At the PBEsol level, ordered CdS₀.₅Te₀.₅ (space group P-4m2) (+1.5% (001) biaxial strain) shows a polycrystalline shear wave velocity of 1.666 km/s and a Debye temperature from elastic constants of 180.6 K.

At the LDA level, ordered In₀.₂₅Ga₀.₇₅P (space group P-4m2) shows a calculated Eg (direct) of 1.235 eV.